{"compound": "ordered ZnSe0.25S0.75", "space_group": "P-43m", "system": "lead-on-zinc substitution (Pb_Zn), an ordered alloy", "method": "r2SCAN with HSE06 band edges", "zero-phonon energy for electron capture at a centre of charge +1 [eV]": 2.02, "relaxation energy for electron capture in charge state +1 [eV]": 0.37, "mean phonon energy Eph for capture of an electron by the +1 charge state [meV]": 31, "lower bound on the electron–phonon coupling strength (Huang–Rhys S) for electron capture at defect charge +1": 11.9, "classical ΔEb for nonradiative electron capture at charge +1 [eV]": 1.82, "spectral width of the emission at T = 300 K (e⁻ capture, initial q = +1) [eV]": 0.35}
{"compound": "MgZnSe2", "space_group": "P-4m2", "system": "Ru on Mg's site, an ordered alloy", "method": "HSE06", "zero-phonon energy for hole capture at a centre of charge -1 [eV]": 2.27, "reorganisation energy λ for hole capture by a centre of charge -1 [eV]": 0.23, "average phonon energy for hole capture in charge state -1 [meV]": 29, "lower limit of the Huang-Rhys parameter for hole capture at q = -1": 7.7, "classical nonradiative hole-trapping barrier (defect charge -1 before capture) [eV]": 4.67, "emission peak energy for radiative hole capture in charge state -1 [eV]": 2.05}